DFT results

1. tetragonal Ga$_{6}$Sr [P4/mmm, No. 123], neutral H interstitial (H$_{i}$), 28-atom supercell, Sr-rich conditions: PET-OMAD-S (machine-learned potential) defect formation energy 1.15 eV
2. orthorhombic Cu$_{5}$Ag$_{2}$Ni [Pmmm, No. 47]: TM electronic density of states near the Fermi level (within about 0.4 eV) 0.445 states/eV per atom
3. cubic HgEu [Pm$\bar{3}$m, No. 221], (1 1 0) surface, film thickness 10.7 Å: BEEF-vdW (remark: doubtful) electronic density of states near the Fermi level (within about 0.2 eV) 1.016 states/eV per atom
4. trirutile Ta$_{2}$MgO$_{6}$, Co-for-Mg substitution (Co$_{Mg}$), sublattice concentration 1/4: DFT-LDA (remark: doubtful: it includes the strain energy of another functional's geometry) substitution energy E$_{sub}$ 5.32 eV
5. monoclinic Ag$_{2}$BaSiSe$_{2}$Te$_{2}$ [C2, No. 5], (1 0 0) surface, film thickness 14.7 Å: DFT (PBEsol) (remark: doubtful: the cells may differ in a second way, such as a distortion that only some of them made, so their differences needn't come from the stated change) ionization energy 4.80 eV
6. trigonal Cu$_{2}$Ag$_{3}$Co [P3m1, No. 156]: DFT (PBEsol) min. optical phonon freq. at Γ (imag. as negative) 44.68 cm⁻¹
7. monoclinic Ni$_{2}$PtPdSi$_{2}$ [P2$_{1}$/m, No. 11]: r2SCAN meta-GGA electronic density of states near the Fermi level (within about 0.4 eV) 0.184 states/eV per atom
8. tetragonal CuPd$_{2}$Fe [P4/mmm, No. 123], neutral O interstitial (O$_{i}$), 32-atom host supercell, chemical potentials taken from the elemental phases: SOGGA11 (remark: doubtful: it includes the strain energy of another functional's geometry) defect formation energy 1.70 eV
9. trigonal Bi$_{2}$PdY$_{6}$ [P31m, No. 157], neutral Y-site vacancy (V$_{Y}$) (11-fold site), 27-atom host supercell, chemical potentials taken from the elemental phases: DFT (PBEsol) defect formation energy 1.85 eV
10. TaSn2 [P6222]: optPBE-vdW electronic density of states near the Fermi level (within about 0.2 eV) 0.503 states/eV per atom
11. tetragonal InRhIrTi [I$\bar{4}$m2, No. 119], Mo-for-Ti substitution (Mo$_{Ti}$), sublattice concentration 1/8: DFT (PBEsol) (remark: doubtful) total magnetic moment per cell 0.779 μB
12. orthorhombic Ni$_{2}$Ti$_{2}$GeSi [Pmc2$_{1}$, No. 26], (0 1 0) surface, film thickness 21.1 Å: DFT (PBEsol) surface energy γ 2.58 J/m²